Crystal & Space group & Method & na(589 nm) & Refractive index along the b axis at 589 nm & Index of refraction along c at a wavelength of 589 nm \\
\hline
orthorhombic Ba2SrCaSb2O & #71 & r2SCAN+rVV10 shifted to the HSE06 gap & 3.03 & 3.16 & 3.17 \\